Crystal, Space group, Case, Theory, Remark, Result
tetragonal Ir2Zn2B, P4/mbm, "neutral Ir-site vacancy (V_Ir), 40-site supercell", GGA-PBEsol, -, density of states within about 0.4 eV of the Fermi level 0.322 states/eV per atom
trigonal HfNb3Mo2N6, P3m1, "Cr atom occupying a Mo lattice site (Cr_Mo) (site 2 of 2), 1/8 substitution", r²SCAN, -, density of states within about 0.4 eV of the Fermi level 0.329 states/eV per atom; spin polarisation near the Fermi level 3.03 %; net spin moment of the cell 2.244 μB; largest spin moment on one atom 2.512 μB
trigonal Ta2Pt2Se5Te3, P3m1, "neutral Li interstitial (Li_i), 36-site supercell", r²SCAN+D3(BJ), -, density of states within about 0.4 eV of the Fermi level 0.378 states/eV per atom
orthorhombic ZrNiSi, Imm2, "(100) slab, thickness t = 3.9 Å", MS1, -, calculated band gap 0.00 eV
rhombohedral WMoSi3C5, R3m, "P atom occupying a C lattice site (P_C) (next to 1 Mo and 3 Si), 1/20 substitution", r²SCAN+SOC, "doubtful: the average over energy may be far from the value at the Fermi level itself, and can even change the other way", density of states within about 0.4 eV of the Fermi level 0.351 states/eV per atom
CdC2O4, P21/c, -, LDA, -, calculated widest gap near the Fermi level 3.315 eV; calculated gap between filled and empty levels 3.315 eV
RbAlSbH, R3m, "(11-20) surface, 8.7 Å film", r²SCAN+SOC, -, electron affinity 2.39 eV
orthorhombic HfTiSi4, Pmma, "neutral Si-site vacancy (V_Si) (site 1 of 4), 48-site supercell", r²SCAN, -, mean outward shift of the defect site's first shell of neighbours -0.066 Å; largest shift of a host atom 0.357 Å